DFT-PBEsol predicts that a Ru_{Si} center in B20 NiSi (1 in 16) has a substitution energy of -0.9 eV. PBEsol+D3 gives orthorhombic InRbCsBr5 in Pmmm a shear modulus (Hill average) of 6.29 GPa, a Young's modulus (Hill average) of 16.77 GPa, a highest zone-centre vibration of the computed cell of 201.1 cm⁻¹, a Poisson's ratio (Hill average) of 0.334, a longitudinal speed of sound in a polycrystal of 2.507 km/s and a transverse speed of sound in a polycrystal of 1.250 km/s. DFT-PBEsol gives a (11-20) slab of hexagonal IrTiGe in P-6m2 (6.4 Å film) a work function of 4.5 eV. vdW-DF gives a (100) slab of tetragonal Ag8Au in I4/mmm (17.2 Å film) (remark: doubtful: it includes the strain energy of another functional's geometry) a surface energy of 1.0 J/m2.